Simulation summary

crystal, space group, system, method, result
ordered Mg₀.₅Zn₀.₅O, "Cm, no. 8", -, DFT (PBEsol), average volume per atom 12 A^3/atom
Nb₂C, "P3̄m1, no. 164", "+1% biaxial strain in the (0001) plane, other dimensions held", DFT (PBEsol), softest optical mode frequency at q = 0 (negative if unstable) 152.0 cm-1